DFT results

## TiVCl<sub>6</sub> (P-31m, trigonal), +0.8% uniaxial deformation along [0001]
PBE+D3(BJ) results
magnetic moment: 0.25 μB/atom